DFT results

A fluorine atom occupying a tellurium lattice site in Al₂SiTe (space group I4̄2d, #122) was studied in DD-RSH-CAM, where its (+/-) thermodynamic transition level above the valence band edge equals 1.12 eV and its (+/-) thermodynamic transition level below the conduction band edge equals 0.53 eV. Within r2SCAN+rVV10, the (201̄) BaSe₂ surface (space group C2/c, #15) (top layer Se, then Ba) is found to have an occupied surface-state energy referenced to the valence band top of 0.12 eV, an offset of the empty surface band minimum below the bulk CBM of 0.70 eV and a tensile surface stress τ averaged over in-plane directions of -0.2 N/m. A randomly substituted solid solution of Cu₁.₁₂₅Ag₁.₈₇₅PS₄ (space group Pmn2₁, #31) was studied in HSE06, where its band gap from the valence band maximum to the conduction band edge near k = (0, 0, 0.4) equals 2.55 eV. The (100) surface of Ti6Ga2O (space group Fm-3m) (ending in Ti4O over Ti2Ga2, from the bulk band edges) was studied in HSE06, where its electron affinity χ equals 3.91 eV.